Crystal; Space group; System; Theory; Remark; CBM effective mass [m₀]
tetragonal H4Li2Pt; I4/mmm, tetragonal; -; PBE; -; 0.35
cubic BiCs2F6In; Fm-3m, cubic; -; WC; -; 0.42
HfSi2O6; C222; +3% shear strain between [001] and [100]; PBE; -; 0.58
trigonal In2LaO6Y; P3m1, trigonal; under 9 GPa; LDA; -; 0.33
cubic lead(II) zirconate; Pm-3m, cubic; under 5 GPa; LDA; -; 0.26
orthorhombic AlIn2N3; Immm, orthorhombic; -; optB88-vdW; -; 0.14
rhombohedral LuNaO2; R-3m, rhombohedral; -; PBE; -; 0.37
Cu3NbSe2S2; Cmm2; -; r2SCAN; doubtful; 1.11
monoclinic ordered In0.5GaAl0.5O3; Cm, monoclinic; +2% uniaxial strain parallel to [001]; LDA; -; 0.23
trigonal ordered ZrSnS3.5Se0.5; P3m1, trigonal; under 0.5 GPa; r2SCAN+rVV10; -; 0.61
monoclinic GeO6Si2; C2, monoclinic; +0.8% uniaxial strain parallel to [001]; LDA; -; 0.59
monoclinic ordered GeS0.25Se0.5Te0.25; Pm, monoclinic; +2.25% shear, axes [100] and [010]; rev-vdW-DF2; doubtful; 0.21